Simulation summary

[r²SCAN with HSE06 band edges] Al₂MgO₄ spinel (space group Fd-3m), Ti_{Al} (remark: this method missed its lab check on levels): ZPL position for hole capture by a center of charge 0 = 4.34 eV, relaxation energy E_rel (hole capture, initial charge 0) = 1.09 eV, average vibrational quantum for hole capture by a center of charge 0 = 81 meV, lower bound to the Huang-Rhys S factor for hole capture at a centre in charge state 0 = 13.5, classical barrier ΔEb for non-radiative hole capture in the 0 charge state = 2.41 eV, free-to-bound emission linewidth at room temperature (hole capture in charge state 0) = 0.73 eV
[r²SCAN with HSE06 band edges] Al₃InP₄ (space group P-43m), Pt_{Al}, ordered phase of the alloy: ZPL position for hole capture by a center of charge -1 = 1.36 eV, relaxation energy E_rel (hole capture, initial charge -1) = 0.18 eV, average vibrational quantum for hole capture by a center of charge -1 = 33 meV, lower bound to the Huang-Rhys S factor for hole capture at a centre in charge state -1 = 5.4, classical barrier ΔEb for non-radiative hole capture in the -1 charge state = 1.94 eV, free-to-bound emission linewidth at room temperature (hole capture in charge state -1) = 0.24 eV
[DD-RSH-CAM] Al₃GaP₄ (space group P-43m), Cr_{Ga}, ordered phase of the alloy (remark: this method missed its lab check on levels): zero-phonon line for electron capture in charge state 0 = 1.39 eV, Franck-Condon shift dFC for capture of an electron by a center of charge 0 = 0.25 eV, average phonon energy for electron capture in charge state 0 = 41 meV, lower bound on the Huang–Rhys factor S for electron capture in charge state 0 = 6.0, classical activation energy for non-radiative electron capture by a centre of charge 0 = 1.30 eV, emission peak energy for radiative electron capture in charge state 0 = 1.14 eV
[r²SCAN with HSE06 band edges] rhombohedral YOF, Pdᵢ (remark: a lower state may be missing): zero-phonon line for electron capture in charge state +1 = 3.36 eV, Franck-Condon shift dFC for capture of an electron by a center of charge +1 = 1.10 eV, average phonon energy for electron capture in charge state +1 = 57 meV, lower bound on the Huang–Rhys factor S for electron capture in charge state +1 = 19.2, classical activation energy for non-radiative electron capture by a centre of charge +1 = 1.16 eV, full width at half maximum of the emission band at room temperature for electron capture at charge +1 = 0.66 eV
[r²SCAN with HSE06 band edges] Al₇InN₈ (space group Cm), Re_{Al}, ordered-alloy cell, site 4b, N coordination number 4, mean interatomic distance to these N atoms 1.90 Å: ZPL position for hole capture by a center of charge +1 = 2.33 eV, relaxation energy E_rel (hole capture, initial charge +1) = 0.68 eV, average vibrational quantum for hole capture by a center of charge +1 = 74 meV, lower bound to the Huang-Rhys S factor for hole capture at a centre in charge state +1 = 9.2, classical barrier ΔEb for non-radiative hole capture in the +1 charge state = 0.99 eV, free-to-bound emission linewidth at room temperature (hole capture in charge state +1) = 0.56 eV
[DD-RSH-CAM] Zn₇MgSe₈ (space group F-43m), Cu_{Mg}, ordered phase of the alloy (remark: this method missed its lab check on levels): zero-phonon line for electron capture in charge state 0 = 1.30 eV, Franck-Condon shift dFC for capture of an electron by a center of charge 0 = 0.20 eV, average phonon energy for electron capture in charge state 0 = 25 meV, lower bound on the Huang–Rhys factor S for electron capture in charge state 0 = 7.9, classical activation energy for non-radiative electron capture by a centre of charge 0 = 1.54 eV, emission peak energy for radiative electron capture in charge state 0 = 1.10 eV
[DFT-HSE06] cubic BAs, Auᵢ (remark: a lower state may be missing; a charge may not be stable; this method missed its lab check on levels): ZPL position for hole capture by a center of charge 0 = 1.38 eV
[DFT-HSE06] rhombohedral TiBaO₃ (space group R3m), Ru_{Ti}: zero-phonon line for electron capture in charge state +1 = 2.12 eV, Franck-Condon shift dFC for capture of an electron by a center of charge +1 = 0.90 eV, average phonon energy for electron capture in charge state +1 = 72 meV, lower bound on the Huang–Rhys factor S for electron capture in charge state +1 = 12.4, classical activation energy for non-radiative electron capture by a centre of charge +1 = 0.41 eV, emission peak energy for radiative electron capture in charge state +1 = 1.22 eV
[DD-RSH-CAM] HfZrO4 (space group Cmmm), interstitial Ag (remark: a lower state may be missing; the carriers may be the host's own; this method missed its lab check on levels): zero-phonon line for electron capture in charge state +2 = 4.32 eV, Franck-Condon shift dFC for capture of an electron by a center of charge +2 = 1.33 eV, average phonon energy for electron capture in charge state +2 = 67 meV, classical activation energy for non-radiative electron capture by a centre of charge +2 = 1.69 eV, emission peak energy for radiative electron capture in charge state +2 = 3.00 eV, full width at half maximum of the emission band at room temperature for electron capture at charge +2 = 0.76 eV
[DFT-HSE06] ZnMgSe₂ (space group P-4m2), Nb_{Zn}, ordered phase of the alloy: zero-phonon line for electron capture in charge state +2 = 2.21 eV, Franck-Condon shift dFC for capture of an electron by a center of charge +2 = 0.41 eV, average phonon energy for electron capture in charge state +2 = 30 meV, lower bound on the Huang–Rhys factor S for electron capture in charge state +2 = 13.7, classical activation energy for non-radiative electron capture by a centre of charge +2 = 1.98 eV, emission peak energy for radiative electron capture in charge state +2 = 1.80 eV
[DD-RSH-CAM] Al7BN8 (space group Cm), Ru on Al's site, an ordered alloy, on the 4b site with 4 N neighbours at a mean 1.90 Å: zero-phonon line for electron capture in charge state +1 = 3.17 eV, Franck-Condon shift dFC for capture of an electron by a center of charge +1 = 0.97 eV, average phonon energy for electron capture in charge state +1 = 83 meV, lower bound on the Huang–Rhys factor S for electron capture in charge state +1 = 11.7, classical activation energy for non-radiative electron capture by a centre of charge +1 = 1.25 eV, emission peak energy for radiative electron capture in charge state +1 = 2.20 eV
[DD-RSH-CAM] zinc blende BP, Ptᵢ (remark: a lower state may be missing; this method missed its lab check on levels): zero-phonon line for electron capture in charge state +1 = 1.54 eV
[DFT-HSE06] rhombohedral AlLaO₃, Cuᵢ (remark: a lower state may be missing; this method missed its lab check on levels): zero-phonon line for electron capture in charge state +2 = 3.20 eV, Franck-Condon shift dFC for capture of an electron by a center of charge +2 = 1.29 eV, average phonon energy for electron capture in charge state +2 = 77 meV, classical activation energy for non-radiative electron capture by a centre of charge +2 = 0.71 eV, emission peak energy for radiative electron capture in charge state +2 = 1.91 eV, full width at half maximum of the emission band at room temperature for electron capture at charge +2 = 0.78 eV
[r²SCAN with HSE06 band edges] ZrSiO₄ (space group I4₁/amd), Pd_{Si}: ZPL position for hole capture by a center of charge -2 = 3.65 eV, relaxation energy E_rel (hole capture, initial charge -2) = 0.94 eV, average vibrational quantum for hole capture by a center of charge -2 = 68 meV, lower bound to the Huang-Rhys S factor for hole capture at a centre in charge state -2 = 13.8, classical barrier ΔEb for non-radiative hole capture in the -2 charge state = 1.95 eV, free-to-bound emission linewidth at room temperature (hole capture in charge state -2) = 0.64 eV
[r²SCAN with HSE06 band edges] AlGa₇As₈ (space group F-43m), Pt_{Al}, ordered phase of the alloy: ZPL position for hole capture by a center of charge -1 = 0.79 eV, relaxation energy E_rel (hole capture, initial charge -1) = 0.08 eV, free-to-bound emission linewidth at room temperature (hole capture in charge state -1) = 0.15 eV
[DFT-HSE06] YAG (Y3Al5O12) (space group Ia-3d), Li on Y's site: zero-phonon line for electron capture in charge state -1 = 4.72 eV, Franck-Condon shift dFC for capture of an electron by a center of charge -1 = 1.26 eV, average phonon energy for electron capture in charge state -1 = 68 meV, lower bound on the Huang–Rhys factor S for electron capture in charge state -1 = 18.4, classical activation energy for non-radiative electron capture by a centre of charge -1 = 2.38 eV, emission peak energy for radiative electron capture in charge state -1 = 3.46 eV